{"formula": "rhombohedral Pt-Ag-Cu compound Pt2AgCu4", "sg": "R3m", "xc": "PET-MAD-S 1.6 (machine-learned potential)", "remark": "without LO-TO splitting", "maximum zone-center phonon frequency (no LO-TO splitting) [1/cm]": 242}
{"formula": "rhombohedral Cs-Cu-Bi compound Cs5CuBi2", "sg": "R-3m", "xc": "PBEsol", "remark": "without LO-TO splitting", "maximum zone-center phonon frequency (no LO-TO splitting) [1/cm]": 215}
{"formula": "orthorhombic lanthanum nickel germanide La3Ni2Ge2", "sg": "Immm", "xc": "PBEsol", "remark": "without LO-TO splitting", "maximum zone-center phonon frequency (no LO-TO splitting) [1/cm]": 225}
{"formula": "BeAg2I4", "sg": "I-42m", "xc": "PBEsol", "remark": "without LO-TO splitting", "maximum zone-center phonon frequency (no LO-TO splitting) [1/cm]": 435}
{"formula": "hexagonal chromium gold gallium carbide Cr4AuGaC2", "sg": "P-6m2", "xc": "r²SCAN", "remark": "without LO-TO splitting", "maximum zone-center phonon frequency (no LO-TO splitting) [1/cm]": 685}
{"formula": "tetragonal Hf-Zr-Ag compound HfZrAg", "sg": "I4mm", "xc": "PBEsol", "remark": "without LO-TO splitting", "maximum zone-center phonon frequency (no LO-TO splitting) [1/cm]": 187}
{"formula": "tetragonal indium aluminum antimonide InAl4Sb5", "sg": "I-4m2", "xc": "PBEsol", "remark": "without LO-TO splitting", "maximum zone-center phonon frequency (no LO-TO splitting) [1/cm]": 328}
{"formula": "FeNbGe2", "sg": "P4/nmm", "xc": "PBEsol", "remark": "without LO-TO splitting", "maximum zone-center phonon frequency (no LO-TO splitting) [1/cm]": 275}